HSE06@PBE gives a freestanding sheet of PtSnS2Se2 in No. 12 (1-layer) an electron affinity (EA) of 4.48 eV.

HSE06@PBE gives a freestanding sheet of brucite MgH2O2 (1-layer) a computed band gap of 4.96 eV.

DFT (LDA) predicts that a neutral Se vacancy (V(Se)) (next to 3 Mo) in MoTaSe4 in No. 187 (24-atom simulation cell) has a density of states N(E) averaged over approximately EF ± 0.4 eV of 0.495 states/eV per atom.

DFT (r2SCAN) predicts that a neutral Si-on-Mo antisite defect (Si(Mo)) in MoSi3C4 in No. 156 (32-site supercell, all Δμ = 0 relative to the elemental phases) has an energy of formation of -0.53 eV.

MACE-MPA-0 (machine-learned potential) predicts that the W3GeSi5(010) surface in No. 42 (6.8 Å slab) has a surface formation energy of 2.02 J/m2.

DFT-PBEsol gives the GaIn4Sb5(11-20) surface in No. 160 (6.8 Å slab) a surface formation energy of 0.47 J/m2.

DFT (LDA) gives Ga2SeS in C2/m an effective mass of electrons of 0.14 m0.

rev-vdW-DF2 gives Sn substituting for Ge (Sn(Ge)) in GeSb2S2Te2 in No. 160 (site fraction 1/4) a substitutional energy of -0.33 eV.